{"formula": "GeMnO6Sr2", "sg": "P-3m1, trigonal", "case": "at a pressure of 4.5 GPa", "xc": "DFT-PBEsol", "remark": "not the ground state", "relative volume change [%]": -4.282}
{"formula": "ScAlO3", "sg": "I4/mcm", "case": "at 4 GPa", "xc": "DFT-PBEsol", "relative volume change [%]": -1.849}
{"formula": "CHfSiV", "sg": "R3m, rhombohedral", "case": "at a pressure of 10 GPa", "xc": "DFT-PBEsol", "relative volume change [%]": -4.936}
{"formula": "PtReSe4", "sg": "P3m1", "case": "at 3 GPa", "xc": "rev-vdW-DF2", "relative volume change [%]": -5.795}
{"formula": "AsSbSTe2", "sg": "R3m", "case": "at 4 GPa", "xc": "PBE+D3(BJ)", "relative volume change [%]": -7.144}
{"formula": "LaZn2", "sg": "P6/mmm, hexagonal", "case": "at a pressure of 4 GPa", "xc": "DFT-PBEsol", "relative volume change [%]": -6.053}
{"formula": "CrMo2N4Ta", "sg": "P3m1, trigonal", "case": "at a pressure of 9 GPa", "xc": "DFT-PBEsol", "remark": "doubtful", "relative volume change [%]": -2.307}
{"formula": "Ni4GeSi", "sg": "P-6m2", "case": "at 5 GPa", "xc": "DFT-PBEsol", "relative volume change [%]": -2.215}
{"formula": "Ni2Sc2SnTe", "sg": "R3m, rhombohedral", "case": "at a pressure of 9 GPa", "xc": "DFT-PBEsol", "relative volume change [%]": -6.892}
{"formula": "AlB2-type hafnium diboride", "case": "at a pressure of 4 GPa", "xc": "DFT-PBEsol", "relative volume change [%]": -1.466}
{"formula": "AlInO6Sc2", "sg": "R3, rhombohedral", "case": "at a pressure of 2 GPa", "xc": "DFT-r2SCAN", "relative volume change [%]": -1.000}
{"formula": "CdInO4Sc", "sg": "R3m, rhombohedral", "case": "at a pressure of 6 GPa", "xc": "DFT-PBE", "relative volume change [%]": -4.046}
{"formula": "ordered Si1.5Ge0.5C", "sg": "P3m1, trigonal", "case": "at a pressure of 5 GPa", "xc": "DFT-PBEsol", "relative volume change [%]": -3.348}
{"formula": "Sr2TiMnO6", "sg": "P4/mmm", "case": "at 8 GPa", "xc": "DFT-PBEsol", "remark": "not the ground state", "relative volume change [%]": -3.870}
{"formula": "BrH5Rb2Sn2", "sg": "P4/mmm, tetragonal", "case": "at a pressure of 1 GPa", "xc": "DFT-PBE", "relative volume change [%]": -5.565}
{"formula": "Cl2KPPb2", "sg": "P-6m2, hexagonal", "case": "at a pressure of 8 GPa", "xc": "DFT-PBEsol", "relative volume change [%]": -15.03}
{"formula": "AlBN2", "sg": "P-6m2, hexagonal", "case": "at a pressure of 4 GPa", "xc": "PBE+D3(BJ)", "relative volume change [%]": -10.13}
{"formula": "Li2NbO6Ta", "sg": "P4/m, tetragonal", "case": "at a pressure of 6 GPa", "xc": "DFT-PBE", "relative volume change [%]": -3.720}
{"formula": "Ag5Br4F", "sg": "I4/mmm, tetragonal", "case": "at a pressure of 1.5 GPa", "xc": "DFT-PBEsol", "relative volume change [%]": -2.811}
{"formula": "Pb2Pd2Yb", "sg": "I4/mmm, tetragonal", "case": "at a pressure of 4.5 GPa", "xc": "DFT-PBEsol", "relative volume change [%]": -5.367}
{"formula": "ordered CdS0.75Se0.25", "sg": "P3m1, trigonal", "case": "at a pressure of 8 GPa", "xc": "DFT-PBE", "relative volume change [%]": -11.30}
{"formula": "PbSi9", "sg": "R3m, rhombohedral", "case": "at a pressure of 4 GPa", "xc": "DFT-PBE", "relative volume change [%]": -4.686}
{"formula": "Ag3AsLi3P", "sg": "P3m1, trigonal", "case": "at a pressure of 20 GPa", "xc": "DFT-PBEsol", "relative volume change [%]": -19.55}
{"formula": "PbCaTi2O6", "sg": "P4/mmm", "case": "at 4.5 GPa", "xc": "DFT-PBE", "relative volume change [%]": -2.426}
{"formula": "Mg2O6SiTi", "sg": "R3, rhombohedral", "case": "at a pressure of 6 GPa", "xc": "DFT-PBE", "relative volume change [%]": -3.204}
{"formula": "GeP2Yb", "sg": "P3m1, trigonal", "case": "at a pressure of 2 GPa", "xc": "DFT-PBEsol", "relative volume change [%]": -7.143}
{"formula": "Ta5NbC6", "sg": "P-6", "case": "at 1.5 GPa", "xc": "DFT-PBE", "relative volume change [%]": -0.608}
{"formula": "AlAs4Ga5P2", "sg": "R3, rhombohedral", "case": "at a pressure of 2 GPa", "xc": "DFT-PBEsol", "relative volume change [%]": -2.493}
{"formula": "ordered Sn0.5Ge0.5N", "sg": "I-42d, tetragonal", "case": "at a pressure of 16 GPa", "xc": "DFT-r2SCAN", "relative volume change [%]": -11.61}
{"formula": "vysotskite (palladium(II) sulfide)", "sg": "P4_2/m, tetragonal", "case": "at a pressure of 12 GPa", "xc": "DFT-r2SCAN", "relative volume change [%]": -7.541}
{"formula": "As3CuMg4", "sg": "P-6m2, hexagonal", "case": "at a pressure of 2 GPa", "xc": "DFT-PBEsol", "relative volume change [%]": -3.904}
{"formula": "tantalum dioxide fluoride", "sg": "P4_2/mmc, tetragonal", "case": "at a pressure of 3 GPa", "xc": "DFT-PBE", "relative volume change [%]": -1.580}